gas-phase dissociative electron attachment e⁻ + AsCl2(OEt) → AsCl(OEt) + Cl⁻; CCSD(T)//ωB97X-D3(BJ) (remark: not checked against measurements); thermodynamic threshold energy at 0 K -0.13 eV
gas-phase dissociative electron attachment e⁻ + Si(OMe)4 → Si(OMe)3 + OCH3⁻; ωB97M-V//ωB97X-D3(BJ) (remark: not checked against measurements); thermodynamic threshold energy at 0 K 3.89 eV
gas-phase DI channel e⁻ + C2F5I → 2e⁻ + C2F5⁺ + I, parent molecule: pentafluoroiodoethane; CCSD(T)//ωB97X-D3(BJ); thermodynamic threshold energy at 0 K 11.47 eV
dipolar dissociation (DD) channel e⁻ + CoF4 → F⁻ + [CoF3]⁺ + e⁻ (gas phase); CCSD(T)//ωB97X-D3(BJ) (remark: not checked against measurements; some of this molecule's thresholds have a large triples correction; a ground state's spin is unsure); thermodynamic threshold energy at 0 K 11.69 eV
the gas-phase dissociative electron attachment e⁻ + Co(SiCl3) → Co⁻ + SiCl3; CCSD(T)//ωB97X-D3(BJ) (remark: not checked against measurements); thermodynamic threshold energy at 0 K 1.75 eV
the gas-phase dissociative electron attachment e⁻ + InMe(OtBu) → InMe + OtBu⁻; r2SCAN-D4//ωB97X-D3(BJ) (remark: not checked against measurements); thermodynamic threshold energy at 0 K 0.31 eV
gas-phase ion-pair formation e⁻ + PGMEA → CH3OCH2C(CH3)OC(O)CH3⁺ + H⁻ + e⁻, parent molecule: 1-methoxy-2-propyl acetate; B2GP-PLYP-D3(BJ)//ωB97X-D3(BJ) (remark: not checked against measurements); thermodynamic threshold energy at 0 K 9.73 eV
gas-phase dissociative ionization e⁻ + Y(MeCp) → Y⁺ + MeCp + 2 e⁻; PBE0-D3(BJ)//ωB97X-D3(BJ) (remark: not checked against measurements; a ground state's spin is unsure); thermodynamic threshold energy at 0 K 10.14 eV